Compound & Case & Method & Remark & Result \\
\hline
amorphous phase of In-Ga-Zn-O with 2:1:2 cation stoichiometry & O atom (bonded to 1 In, 1 Ga and 1 Zn; 3.23 Å from the defect) at an O vacancy (charge +2; the missing O was bonded to 2 In and 1 Ga; nearest metals Ga at 2.0 Å, In at 2.2 Å, In at 2.5 Å, Ga at 3.3 Å and Zn at 3.6 Å) & HSE06 on r²SCAN geometries & such values missed their lab check; a learned potential made the glass; includes a lasting rearrangement of the glass & C_Q(¹⁷O) 4.91 MHz \\
amorphous InGaO_x (In/Ga = 1/1) & O atom (bonded to 3 Ga; 2.73 Å from the defect) at interstitial H (charge +1; as a hydroxyl; nearest metals Ga at 2.5 Å, In at 2.6 Å, In at 2.9 Å, Ga at 3.1 Å and Ga at 3.2 Å) & HSE06 on r²SCAN geometries & such values missed their lab check; a learned potential made the glass & C_Q(¹⁷O) 3.95 MHz \\
amorphous phase of In-Ga-Zn-O with 5:1:6 cation stoichiometry & O atom (bonded to 1 In, 1 Ga and 1 Zn; 3.69 Å from the defect) at interstitial H (charge -1; as H on metal; nearest metals Zn at 1.6 Å, Zn at 1.7 Å, In at 3.1 Å, In at 3.4 Å and Zn at 3.4 Å) & DFT (r2SCAN) & such values missed their lab check; a learned potential made the glass; usually not the lowest form at this charge; includes a lasting rearrangement of the glass & C_Q(¹⁷O) 4.27 MHz; electric field gradient asymmetry parameter 0.70 \\
amorphous In-Zn oxide (In:Zn = 2:1) & O atom (bonded to 3 In and 1 Zn; 3.57 Å from the defect) (the lower in coupling of 2 such) at an O vacancy (charge +2; the missing O was bonded to 3 In; nearest metals In at 2.0 Å, In at 2.5 Å, In at 3.4 Å, In at 3.5 Å and In at 3.7 Å) & LAK on r²SCAN geometries & such values missed their lab check; a learned potential made the glass & C_Q(¹⁷O) 2.42 MHz \\
amorphous Ga-Zn oxide (Ga:Zn = 1:2) & O atom (bonded to 1 Ga and 3 Zn at 1.84 to 2.07 Å), defect-free, quenched sample 7 & LAK on r²SCAN geometries & such values missed their lab check; a learned potential made the glass & C_Q(¹⁷O) 2.75 MHz \\
amorphous Ga-Zn oxide (Ga:Zn = 5:1) & O atom (bonded to 2 Ga and 1 Zn; 3.36 Å from the defect) at interstitial H (charge -1; as a hydroxyl; nearest metals Ga at 2.5 Å, Zn at 2.5 Å, Ga at 2.6 Å, Ga at 2.7 Å and Ga at 2.9 Å) & DFT (r2SCAN) & such values missed their lab check; a learned potential made the glass; metals trap two of the electrons & C_Q(¹⁷O) 4.60 MHz; electric field gradient asymmetry parameter 0.25 \\
amorphous phase of In-Ga-Zn-O with 1:4:1 cation stoichiometry & O atom (bonded to 1 In and 2 Ga; 2.89 Å from the defect) at interstitial H (charge -1; as H on metal; nearest metals In at 1.9 Å, In at 2.1 Å, Ga at 2.8 Å, In at 3.0 Å and Ga at 3.0 Å) & DFT (r2SCAN) & such values missed their lab check; a learned potential made the glass; usually not the lowest form at this charge & C_Q(¹⁷O) 5.08 MHz; electric field gradient asymmetry parameter 0.43 \\
amorphous phase of In-Ga-Zn-O with 4:1:1 cation stoichiometry & O atom (of a hydroxyl; neighbours In at 2.14 Å (which has 5 O), Zn at 2.21 Å (4 O), In at 2.27 Å (6 O); H at 0.984 Å; 0.98 Å from the defect) at interstitial H (charge -1; as a hydroxyl; nearest metals In at 2.4 Å, Ga at 2.5 Å, In at 2.5 Å, In at 2.6 Å and Zn at 2.7 Å) & LAK on r²SCAN geometries & such values missed their lab check; a learned potential made the glass; it may ionize in a larger cell; metals trap two of the electrons, and in HSE06 such forms are almost never as stable as charge +1; includes a lasting rearrangement of the glass & C_Q(¹⁷O) -5.65 MHz; electric field gradient asymmetry parameter 0.56 \\
amorphous InGaO_x (In/Ga = 2/1) & O atom (bonded to 3 In; to 4 In without the defect; 2.52 Å from the defect) at interstitial H (charge -1; as H on metal; nearest metals Ga at 1.6 Å, In at 2.5 Å, In at 2.8 Å, In at 3.0 Å and Ga at 3.2 Å) & HSE06 on r²SCAN geometries & such values missed their lab check; a learned potential made the glass; usually not the lowest form at this charge & C_Q(¹⁷O) 2.94 MHz \\
amorphous InGaO_x (In/Ga = 1/5) & O atom (bonded to 3 Ga; to 1 In and 3 Ga without the defect; 2.58 Å from the defect) at interstitial H (charge -1; as a hydroxyl; nearest metals Ga at 2.3 Å, Ga at 2.6 Å, In at 2.7 Å, Ga at 2.8 Å and Ga at 3.1 Å) & DFT (r2SCAN) & such values missed their lab check; a learned potential made the glass; metals trap two of the electrons, and in HSE06 such forms are almost never as stable as charge +1 & C_Q(¹⁷O) 4.93 MHz; electric field gradient asymmetry parameter 0.50 \\
amorphous phase of In-Ga-Zn-O with 3:2:1 cation stoichiometry & O atom (bonded to 1 In and 2 Ga; 2.43 Å from the defect) at an O vacancy holding two H (charge +2; as one H on metal and a hydroxyl; the missing O was bonded to 1 In, 1 Ga and 1 Zn; nearest metals Zn at 1.9 Å, Ga at 1.9 Å, In at 2.3 Å, Ga at 3.3 Å and In at 3.7 Å) & HSE06 on r²SCAN geometries & such values missed their lab check; a learned potential made the glass & C_Q(¹⁷O) 6.02 MHz \\
InGaZnO₄ with an amorphous structure & O atom (bonded to 2 In and 2 Zn; 3.22 Å from the defect) at an O vacancy with one H 3.5 Å away (charge -1; as H on metal; the missing O was bonded to 3 In and 1 Ga; the metals nearest to the vacant site are In at 1.6 Å, In at 1.8 Å, In at 2.2 Å, Zn at 3.5 Å and Ga at 3.6 Å) & HSE06 on r²SCAN geometries & such values missed their lab check; a learned potential made the glass; metals trap two of the electrons, and in HSE06 such forms are almost never as stable as charge +1 & C_Q(¹⁷O) -2.55 MHz \\
Ga₂O₃ with an amorphous structure & O atom (bonded to 3 Ga; 3.89 Å from the defect) at interstitial H (charge -1; as a hydroxyl; nearest metals Ga at 2.4 Å, Ga at 2.4 Å, Ga at 2.6 Å, Ga at 2.6 Å and Ga at 2.6 Å) & HSE06 on r²SCAN geometries & such values missed their lab check; a learned potential made the glass; metals trap two of the electrons; includes a lasting rearrangement of the glass & C_Q(¹⁷O) 5.23 MHz \\
amorphous In-Ga-Zn oxide (In:Ga:Zn = 1:1:4) & O atom (bonded to 1 In, 1 Ga and 1 Zn; 2.71 Å from the defect) at interstitial H (charge +1; as a hydroxyl; nearest metals Zn at 2.4 Å, In at 2.5 Å, Zn at 2.5 Å, In at 2.6 Å and Zn at 2.7 Å) & DFT (r2SCAN) & such values missed their lab check; a learned potential made the glass; includes a lasting rearrangement of the glass; the sign means little, as η is near 1 & C_Q(¹⁷O) -2.95 MHz; electric field gradient asymmetry parameter 0.95 \\
amorphous Ga-Zn oxide (Ga:Zn = 2:1) & O atom (bonded to 2 Ga and 1 Zn; 3.56 Å from the defect) at interstitial H (charge -1; as a hydroxyl; nearest metals Ga at 2.4 Å, Zn at 2.4 Å, Zn at 2.5 Å, Ga at 3.0 Å and Ga at 3.4 Å) & HSE06 on r²SCAN geometries & such values missed their lab check; a learned potential made the glass; metals trap two of the electrons; includes a lasting rearrangement of the glass & C_Q(¹⁷O) 3.93 MHz \\
amorphous phase of In-Ga-Zn-O with 1:2:1 cation stoichiometry & O atom (bonded to 3 In and 1 Ga; 3.16 Å from the defect) at interstitial H (charge +1; as a hydroxyl; nearest metals Zn at 2.3 Å, In at 2.4 Å, Ga at 2.6 Å, In at 2.6 Å and Ga at 2.8 Å) & LAK on r²SCAN geometries & such values missed their lab check; a learned potential made the glass & C_Q(¹⁷O) -2.06 MHz \\